First-principles data

compound	system	theory	remark	result
regular Ga atom (as a self-trapping site) near the interface of amorphous Al2O3 on amorphous InGa3Zn2O8	4.1 Å into the amorphous InGa3Zn2O8 from interface 1, at a site bonded to 4 O, Fermi level at the VBM of amorphous InGa3Zn2O8	HSE06	one site in one model; not checked against measurements	formation energy from the neutral site as built, charge 0 0.00 eV
regular Si atom (as a self-trapping site) near the interface of HfO2/SiO2 on Si(001)	0.2 Å into the amorphous HfO2 from interface 2, the first interface of SiO2 with HfO2, at a site bonded to 4 O, Fermi level at the VBM of Si	HISS	one site in one model; not checked against measurements	formation energy from the neutral site as built, charge 0 0.00 eV
a regular Ge-Si bond near the interface of SiO2 on Ge(001)	0.2 Å into the amorphous SiO2 from interface 2, at a site bonded to 2 Ge + 1 O + 1 Si, Fermi level at the VBM of Ge	HSE06	one site in one model; includes a wider rearrangement of the stack; the defect moves or rebonds away from this site; not converged with the cell's size; not checked against measurements	formation energy from the neutral site as built, charge +2 0.33 eV
regular Si atom (as a self-trapping site) near the interface of SiO2 on Si3N4	5.4 Å into the amorphous Si3N4 from interface 1, at a site bonded to 4 N, Fermi level at the VBM of amorphous Si3N4	HSE06	one site in one model; the carrier is trapped on other atoms nearby; not converged with the cell's size; not checked against measurements	formation energy from the neutral site as built, charge -2 7.35 eV